DFT results

rubidium calcium chloride [No. 140], (100) face, 3.7 Å slab by DFT (r2SCAN) => E_surf 0.31 J/m2
Ag4 Rh1 Sc5 [No. 123], (101) face, 9.7 Å slab by DFT (r2SCAN) => E_surf 1.45 J/m2